First-principles data

With DD-PBE0 on HSE06 geometries, we obtain for Taᵢ in β-Si₃N₄ (P6₃/m, No. 176) (charge +2, spin 3/2, about S6 symmetry, nucleus: Ta with 6 N at 2.37 Å, part of the defect and with the most spin) (remark: transition-metal guests' couplings missed their lab check; the orbital term is left out, and may be large; the isotropic part lacks core polarization) an axial ¹⁸¹Ta hyperfine coupling b (A∥ = a + 2b) of -0.16 MHz.